DFT results

BaCdSbF [P4/nmm], (1 0 0)-oriented surface, slab thickness = 9.3 Å by PBE+D3(BJ) -> electron affinity (EA) 2.38 eV
GeZrO<sub>4</sub> [Cmmm], (1 0 0)-oriented surface, slab thickness = 13.2 Å by HSE06@PBE -> electron affinity (EA) 6.29 eV
C [Fd-3m], (1 1 0)-oriented surface, H-terminated 6.3 Å slab by HSE06@PBE -> electron affinity (EA) 0.87 eV
ordered In<sub>0.5</sub>Al<sub>0.5</sub>N [I-42d], (1 1 0)-oriented surface, slab thickness = 8.3 Å by DFT-PBEsol -> electron affinity (EA) 4.38 eV
CdTe, slab model of the (110) surface, approximately 9 Å thick, with Se on the outermost Te sites by HSE06@PBE -> electron affinity (EA) 4.21 eV
GaAlPSb [R3m], (11-20) surface, 8.2 Å film by DFT-PBE -> electron affinity (EA) 4.09 eV
rutile GeO2 [P42/mnm], (100) surface, 15.6 Å film by HSE06@PBE -> electron affinity (EA) 6.33 eV
ScCu3In2O6 [C2/m], (010) surface, 4.9 Å film by DFT (LDA) -> electron affinity (EA) 4.29 eV